Calculated properties

- (10-10)-oriented wurtzite zinc sulphide surface [P63mc], ZnS-terminated, with ZnS beneath, from the bulk band edges: DFT (r2SCAN) IP 6.3 eV [observed: ZnS (phase not stated): ionisation energy = 7.5 eV]